Computed values

MACE-MPA-0 (machine-learned potential) gives MnPt5 [Cmmm] a bulk modulus B0 of 233 GPa.

HSE06 predicts that Sc3O [P6_3/mcm, no. 193] has a bulk modulus B0 of 88 GPa.

MACE-MPA-0 (machine-learned potential) gives Lu4ZrSn3O14 [R-3m, no. 166] a bulk modulus B0 of 194 GPa.

SevenNet-l3i5 (machine-learned potential) gives MnFeCoPt [I-4m2] (on the lattice of MnFeCoNi) a bulk modulus B0 of 397 GPa.

PBEsol predicts that Al4B2N4AsP [Cm, no. 8] has a bulk modulus B0 of 175 GPa.

MACE-MPA-0 (machine-learned potential) gives La2HfN2S2 [I4/mmm, no. 139] a bulk modulus B0 of 99 GPa.

SevenNet-0 (machine-learned potential) gives ordered Mg0.5Cd0.5S [P-4m2, no. 115] a bulk modulus B0 of 54 GPa.

PBEsol gives Ru4Co2PtNi [Amm2, no. 38] a bulk modulus B0 of 288 GPa.

SevenNet-l3i5 (machine-learned potential) gives Ni3Pt9Al4 [Amm2, no. 38] a bulk modulus B0 of 209 GPa.

PET-MAD-S 1.6 (machine-learned potential) gives TaZr4W5 [P4/mmm, no. 123] (fixed TaNb4W5 cell) a bulk modulus B0 of 173 GPa.

r2SCAN predicts that RhGa2 [Fm-3m, no. 225] (fixed RhSn2 cell) has a bulk modulus B0 of 19 GPa.

BEEF-vdW predicts that SrCaNI [P63mc] has a bulk modulus B0 of 44 GPa.

PET-OMat-S (machine-learned potential) gives YAu4Ga [Cmmm, no. 65] a bulk modulus B0 of 106 GPa.

SevenNet-0 (machine-learned potential) predicts that Na2SnH5F [I4mm] (remark: doubtful: it relaxed to a cell whose proportions differ from the given one's by over 8%) has a bulk modulus B0 of 23 GPa.

LDA predicts that Cs2InH5 [P4/mmm] has a bulk modulus B0 of 20 GPa.

PET-OMat-S (machine-learned potential) predicts that PtBi [P6_3/mmc, no. 194] (fixed PtSb cell) has a bulk modulus B0 of 163 GPa.

rVV10 predicts that Lu2CCl2 [P-3m1, no. 164] (fixed Sc2CCl2 cell) has a bulk modulus B0 of 91 GPa.

r2SCAN gives Mo2W5 [R-3m, no. 166] a bulk modulus B0 of 305 GPa.

r2SCAN gives LuNiSi [I4_1md, no. 109] (fixed CeNiSi cell) a bulk modulus B0 of 83 GPa.

HSE06 predicts that PtNi2Cu2Al5 [P4mm, no. 99] has a bulk modulus B0 of 150 GPa.

PET-MAD-S 1.6 (machine-learned potential) gives Lu3Se2S [Immm, no. 71] a bulk modulus B0 of 95 GPa.

PBEsol gives FeCoAl4O8 [F-43m] (remark: not the ground state) a bulk modulus B0 of 204 GPa.

PET-OMat-S (machine-learned potential) gives CoNi7 [I4/mmm, no. 139] a bulk modulus B0 of 199 GPa.

PBEsol gives Hf2CrZn [P4/mmm, no. 123] a bulk modulus B0 of 135 GPa.